[PBEsol+DMFT] MnFeAl4 (P4/mmm), (101) surface, 8.5 Å film: largest local d moment surviving at long times in the paramagnet = 2.807 μ_B, maximum instantaneous local moment of a d shell = 3.132 μ_B
[r²SCAN] L12 VIr3, W substitutional on Ir (W_Ir), 1-in-24 replacement: electronic DOS in a window of about ±0.4 eV centered on the Fermi energy = 0.612 states/eV per atom
[SevenNet-l3i5 (machine-learned potential)] ordered Mo1.5W0.5S3 (#6): E_form = -0.67 eV atom⁻¹
[HSE06] GaBPAs (#160), neutral P monovacancy (VP), -1.2% biaxial epitaxial strain on (0001) (ordered-phase indexing), 28-atom simulation cell, elemental phases as reference (remark: doubtful: it includes the strain energy of another functional's geometry): E_f = 2.01 eV
[PET-OMat-S (machine-learned potential)] TiWCr2N2 (P4mm), (110) surface, 8.3 Å film: surface energy γ = 1.59 J/m²
[optB86b-vdW+SOC] TiFeP (10-10) surface (#189), 5.1 Å slab: calculated VBM–CBM gap = 0.00 eV
[MACE-MPA-0 (machine-learned potential)] Ba2LaTaO6 (#148), neutral interstitial O (O_i), 30-atom cell, chemical potentials of the pure elements: E_f = 0.57 eV
[MS1] ScInBiO2 (I4mm): electronic DOS in a window of about ±0.4 eV centered on the Fermi energy = 0.203 states/eV per atom